| crystal | system | functional | remark | result |
|---|---|---|---|---|
| amorphous InGaO_x (In/Ga = 2/1) | 24 Ga atoms, quenched structure 5, no defects | DFT-r2SCAN | such values missed their lab check; a learned potential made the glass | absolute gallium-71 quadrupolar coupling C_Q averaged over all gallium atoms 18.1 MHz; mean absolute ⁷¹Ga quadrupolar coupling constant C_Q over the 10 sites coordinated by 4 O atoms 20.1 MHz; mean absolute ⁷¹Ga quadrupolar coupling constant C_Q over the 13 sites coordinated by 5 O atoms 17.0 MHz |
| amorphous phase of In-Ga-Zn-O with 3:2:1 cation stoichiometry | 24 Ga atoms, quenched structure 4, no defects | DFT-r2SCAN | such values missed their lab check; a learned potential made the glass | absolute gallium-71 quadrupolar coupling C_Q averaged over all gallium atoms 17.9 MHz; mean absolute ⁷¹Ga quadrupolar coupling constant C_Q over the 14 sites coordinated by 4 O atoms 15.2 MHz; mean absolute ⁷¹Ga quadrupolar coupling constant C_Q over the 10 sites coordinated by 5 O atoms 21.6 MHz |
| amorphous phase of In-Ga-Zn-O with 1:3:2 cation stoichiometry | 36 Ga atoms, quenched structure 6, no defects | DFT-r2SCAN | such values missed their lab check; a learned potential made the glass | absolute gallium-71 quadrupolar coupling C_Q averaged over all gallium atoms 16.2 MHz; mean absolute ⁷¹Ga quadrupolar coupling constant C_Q over the 26 sites coordinated by 4 O atoms 16.7 MHz; mean absolute ⁷¹Ga quadrupolar coupling constant C_Q over the 10 sites coordinated by 5 O atoms 14.9 MHz |
| amorphous phase of In-Ga-Zn-O with 4:1:1 cation stoichiometry | 12 Ga atoms, quenched structure 5, no defects | DFT-r2SCAN | such values missed their lab check; a learned potential made the glass | absolute gallium-71 quadrupolar coupling C_Q averaged over all gallium atoms 14.1 MHz; mean absolute ⁷¹Ga quadrupolar coupling constant C_Q over the 7 sites coordinated by 4 O atoms 14.1 MHz; mean absolute ⁷¹Ga quadrupolar coupling constant C_Q over the 5 sites coordinated by 5 O atoms 14.2 MHz |